Calculated properties

Crystal	Symmetry	System	Functional	Result
B3 N4 Sc1	Amm2	ordered Ima2 structure	OFR2	R(589 nm) 22.30 %; n at 589 nm 2.786; absorption index k at 589 nm 0.097; n at 193 nm 2.478
Hg2 Mg1 Te3	I4/mmm	-	DFT (r2SCAN)	theoretical density 8.009 g/cm³; average distance from each atom to its closest neighbor 2.992 Å; unit cell dimension a 4.232 Å; c lattice constant 18.72 Å; mean distance d$_{avg}$ of the 6 nearest atoms from the Mg site 3.003 Å
Al1 As6 B1 Ga4	P3m1	-	DFT (r2SCAN)	K$_0$ 79 GPa
C$_{18}$H$_{16}$Cl$_2$N$_4$O$_2$Se$_2$	P$\bar{1}$	-	DFT (LDA)	CBM effective mass 2.59 m0